First-principles data

compound & space group & method & hole mass (harmonic mean over directions) [m_e] \\
\hline
Ga3AlAs4 & Fmm2 & r2SCAN+rVV10 & 0.164 \\